Relaxed structures from a DFT study of the reaction Mo(CH2CHCH2)Cp(CO)2* → Mo(cyclo[CCHCHCHCH])(CH2CHCH2)(CO)2* + H* on Mo(110) precovered with 9.1 NH per nm²

They can include metastable forms and reference structures, such as a clean host or a free molecule. Learned potentials proposed many of the starting structures, and made any amorphous part.

A slab (H16Mo100N16), relaxed in rev-vdW-DF2 with the first 50 atoms held:
132
Lattice="13.6343 0 0 -4.5448 12.8545 0 0 0 25" pbc="T T F"
Mo 0 0 6
Mo 2.727 0 6
Mo 5.454 0 6
Mo 8.181 0 6
Mo 10.907 0 6
Mo -0.909 2.571 6
Mo 1.818 2.571 6
Mo 4.545 2.571 6
Mo 7.272 2.571 6
Mo 9.998 2.571 6
Mo -1.818 5.142 6
Mo 0.909 5.142 6
Mo 3.636 5.142 6
Mo 6.363 5.142 6
Mo 9.089 5.142 6
Mo -2.727 7.713 6
Mo 0 7.713 6
Mo 2.727 7.713 6
Mo 5.454 7.713 6
Mo 8.181 7.713 6
Mo -3.636 10.284 6
Mo -0.909 10.284 6
Mo 1.818 10.284 6
Mo 4.545 10.284 6
Mo 7.272 10.284 6
Mo 0.909 1.286 8.226
Mo 3.636 1.286 8.226
Mo 6.363 1.286 8.226
Mo 9.089 1.286 8.226
Mo 11.816 1.286 8.226
Mo 0 3.856 8.226
Mo 2.727 3.856 8.226
Mo 5.454 3.856 8.226
Mo 8.181 3.856 8.226
Mo 10.907 3.856 8.226
Mo -0.909 6.427 8.226
Mo 1.818 6.427 8.226
Mo 4.545 6.427 8.226
Mo 7.272 6.427 8.226
Mo 9.999 6.427 8.226
Mo -1.818 8.998 8.226
Mo 0.909 8.998 8.226
Mo 3.636 8.998 8.226
Mo 6.363 8.998 8.226
Mo 9.089 8.998 8.226
Mo -2.727 11.569 8.226
Mo 0 11.569 8.226
Mo 2.727 11.569 8.226
Mo 5.454 11.569 8.226
Mo 8.181 11.569 8.226
Mo 10.899 0.046 10.433
Mo 8.17 0.103 10.433
Mo 1.841 2.489 10.449
Mo -0.902 2.554 10.432
Mo 4.529 2.61 10.438
Mo 9.996 2.626 10.429
Mo 0.941 5.058 10.421
Mo 9.062 5.186 10.423
Mo 5.432 7.783 10.445
Mo 4.522 10.366 10.435
Mo 9.083 12.849 10.438
Mo 5.417 0.044 10.472
Mo 7.264 2.675 10.456
Mo 3.612 5.146 10.463
Mo 11.822 5.113 10.452
Mo 6.339 5.226 10.454
Mo 0.001 7.646 10.482
Mo 2.705 7.705 10.452
Mo 8.161 7.736 10.454
Mo 10.879 7.683 10.464
Mo -0.909 10.232 10.549
Mo 1.762 10.295 10.496
Mo 7.263 10.319 10.464
Mo 9.986 10.263 10.455
Mo -1.794 12.785 10.482
Mo 10.899 3.779 12.544
Mo 11.75 1.246 12.598
Mo 0.79 1.25 12.564
Mo 0.012 3.758 12.591
Mo -0.802 6.22 12.609
Mo 2.605 12.001 12.645
Mo 9.032 1.361 12.725
Mo 6.211 1.714 12.661
Mo 2.796 3.48 12.705
Mo 8.161 3.934 12.707
Mo 5.338 4.28 12.696
Mo 1.903 6.091 12.703
Mo 10.055 6.378 12.681
Mo 4.455 6.838 12.697
Mo -1.844 8.854 12.747
Mo 3.528 9.384 12.657
Mo -2.932 11.5 12.702
Mo 8.007 11.614 12.679
Mo 5.315 11.665 12.717
Mo 3.645 0.881 12.78
Mo 7.267 6.54 12.772
Mo 0.995 8.644 12.764
Mo 9.008 9.003 12.751
Mo 6.258 9.112 12.754
Mo 0.019 11.131 12.945
N 5.541 0.03 13.717
N 4.508 2.577 13.743
N 3.607 5.15 13.745
N 1.944 10.345 13.71
N 2.744 7.73 13.768
N -2.069 7.097 13.919
N 7.727 2.344 13.953
N 6.86 4.895 13.978
N 8.774 7.308 13.976
N 5.908 7.489 14.016
N -3.168 9.836 13.956
N 7.71 10.032 13.971
N 4.939 10.081 13.995
N -1.51 12.166 14.011
N 4.062 12.642 13.994
N -0.418 9.429 14.088
H 5.517 0.08 14.747
H 1.93 10.311 14.74
H 4.541 2.592 14.775
H 3.63 5.13 14.775
H 2.796 7.706 14.797
H -2.106 7.131 14.944
H 7.657 2.384 14.977
H 6.842 4.908 15.005
H 8.794 7.359 15.001
H 5.892 7.543 15.042
H -3.192 9.896 14.981
H 4.906 10.136 15.019
H 7.665 10.079 14.995
H -1.636 12.126 15.03
H 4.003 12.643 15.018
H -0.516 9.394 15.112
